Within hybrid DFT (HSE06), an O atom (bonded to 2 Si at 1.62 Å with an angle of 149°; 1.6 Å from the defect's centre; 1.8 Å into the amorphous SiO2 from the interface) at a Si dangling bond (backed by two O and one Si) (charge 0; spin moment 1 μB; 1.4 Å into the amorphous SiO2 from the interface) in a stack of SiO2 layer on the (110) surface of silicon (remark: one small model of the interface) is found to have a ground-state intrinsic atomic orbital charge q_IAO of O of -0.90 e.